DFT results

| Compound | Symmetry | Case | Method | Average volume per atom [Å³ per atom] |
|---|---|---|---|---|
| C5H3IN2O2 | P1 | at 4 GPa | rVV10 | 10.6 |